r2SCAN predicts that 211 MAX phase AlNb2C (+3.6% [11-20] uniaxial strain, lateral dimensions fixed) has a density of states within about 0.2 eV of the Fermi energy of 0.392 states/eV per atom, a strain energy E_s of 17.50 meV per atom and a uniaxial stress σ (positive in tension) of 10.29 GPa.
PBEsol gives Sn2Cd3Se2Te3 (C2/m) (on the lattice of Sn2Ge3Se2Te3) a density of states within about 0.2 eV of the Fermi energy of 0.162 states/eV per atom.
PBEsol predicts that SrMn3O4 (Cmmm) has a density of states within about 0.2 eV of the Fermi energy of 0.409 states/eV per atom, a spin polarization ratio near the Fermi energy of -33.26 %, a G_VRH of 56.66 GPa, a polycrystalline Young's modulus (Hill) of 139.0 GPa, a maximum site-projected spin moment of 3.035 Bohr magnetons and a polycrystalline Poisson's ratio ν (Hill average) of 0.227.
BEEF-vdW gives TiTa (P4/nmm) (biaxially strained by +1.5% in the (100) plane) a density of states within about 0.2 eV of the Fermi energy of 1.942 states/eV per atom, an average band velocity magnitude at E_F of 3.155 10⁵ m/s, a strain energy E_s of 3.609 meV per atom and an average in-plane stress (tensile positive) of 2.097 GPa.
LDA gives IrCo3Mo4 (Pmm2) (P = 2 GPa) a density of states within about 0.2 eV of the Fermi energy of 0.939 states/eV per atom.
r2SCAN+rVV10 predicts that CsCl-type AlIr (biaxially strained by -0.75% in the (111) plane) has a density of states within about 0.2 eV of the Fermi energy of 0.241 states/eV per atom, a strain energy E_s of 2.426 meV per atom and an average in-plane stress (tensile positive) of -3.878 GPa.
optB86b-vdW predicts that TiZnPb2 (P4/mmm) has a density of states within about 0.2 eV of the Fermi energy of 0.678 states/eV per atom.
PBEsol gives TlNi5As (P4/mmm) (in the Ni5AlAs lattice) a density of states within about 0.2 eV of the Fermi energy of 0.217 states/eV per atom.
r2SCAN+D3(BJ) gives 3R-TaS2 (R3m) (+1% equibiaxial strain in (0001), other strain components zero) a density of states within about 0.2 eV of the Fermi energy of 0.774 states/eV per atom, an average band velocity magnitude at E_F of 2.594 10⁵ m/s, a strain energy E_s of 3.271 meV per atom and an average in-plane stress (tensile positive) of 2.716 GPa.
HSE06 gives Cu3AgPd2 (P4/mmm) a density of states within about 0.2 eV of the Fermi energy of 0.166 states/eV per atom and an energy difference ΔE with respect to the I4/mmm phase of 9.67 meV per atom.
OFR2 gives Zn5S2Se2Te (P-1) a density of states within about 0.2 eV of the Fermi energy of 0.105 states/eV per atom.
r2SCAN+rVV10 predicts that Ni4Ti3 (I4/mmm) has a density of states within about 0.2 eV of the Fermi energy of 1.011 states/eV per atom.